Fe₄Co (001) (I4/mmm), 7.1 Å film; PBE; work function: 3.82 eV
HfZr (112̄0) (P6̄m2), 4.8 Å film; PW91; work function: 3.28 eV
C11b WSi₂ (001), 7.8 Å film; rev-vdW-DF2; work function: 4.65 eV; vs experimental value: WSi2 (I4/mmm): work function = 4.7 eV (300 K)
theta-TaN (112̄0) (P6̄m2), 8.8 Å film; PBE; work function: 4.51 eV; vs experimental value: TaN (phase not stated): work function = 4.3 eV (film, approximate, gate metal)
HfTaTe₄ (P2/m), freestanding sheet, 2 layers; r²SCAN+D3(BJ); work function: 4.56 eV
TaPtAl2 (Pmc21), (010) surface, 17.0 Å film; PBEsol; work function: 4.12 eV
TiGeSi (C2/c), (001) surface, 6.5 Å film; PBEsol; work function: 4.01 eV
SrSi₂ (112̄0) (P3̄m1), 9.9 Å film; PBEsol; work function: 3.54 eV
bcc Ta (111), 3.8 Å film; PBE; work function: 4.06 eV; vs experimental value: work function = 4 eV (bcc, single crystal, (111) face, thermionic emission)
B2 CoFe (110) (Pm3̄m), 6.0 Å film; WC; work function: 4.72 eV
δ-AuSn (112̄0) (P6₃/mmc), 8.6 Å film; LDA; work function: 4.69 eV
TlGaSeTe (R3m), freestanding sheet, 4 layers; PBEsol (remark: doubtful); work function: 4.64 eV
Co2PBr (P-6m2), (11-20) surface, 8.0 Å film; PBEsol; work function: 5.26 eV
IrCu (112̄0) (R3̄m), 8.0 Å film; r2SCAN; work function: 4.61 eV
CuAl3 (Pm-3m), (111) surface, 11.4 Å film; r2SCAN; work function: 4.00 eV
HfTaSe₂Te₂ (Pm), freestanding sheet, 1 layer; PBEsol (remark: doubtful); work function: 4.49 eV
ZrTi2N3 (I4/mmm), (110) surface, 6.6 Å film; LDA; work function: 3.12 eV
PdNi5Al6 (C2/m), (001) surface, 12.3 Å film; PBEsol; work function: 4.79 eV
HfZrAu₄ (100) (C2/m), 13.1 Å film; PBEsol; work function: 5.24 eV
In₂GaN₂As (010) (Imm2), 5.6 Å film; PBEsol; work function: 4.38 eV
trigonal BaSi2 (P-3m1), (11-20) surface, 6.1 Å film; LDA; work function: 3.52 eV
L12 AuCu₃ (111) (Pm3̄m), 8.6 Å film; r2SCAN; work function: 4.87 eV
CuAl₂ (010) (Cmmm), 5.8 Å film; PBEsol; work function: 4.47 eV
NbAs₂ (100) (C2/m), 4.1 Å film; PBE; work function: 4.97 eV